Calculated properties

compound  space group  case  method  remark  principal ¹¹⁵In hyperfine coupling constant of smallest magnitude [MHz]  A(¹¹⁵In) principal value (second largest in magnitude) [MHz]  largest-magnitude principal value of the ¹¹⁵In hyperfine tensor [MHz]
bixbyite diindium trioxide  #206  Mo–vacancy defect pair (Mo_In–Vac_In), charge +1, spin 1/2, on the In site with 6 O at a mean 2.18 Å and the In site with 6 O at a mean 2.19 Å, about C1 symmetry, nucleus: In with 6 O at 2.07 to 2.30 Å, 2.3 Å from the atom with the most spin  HSE  this charge is never the stable one; the isotropic part lacks core polarization  -144  -146  -150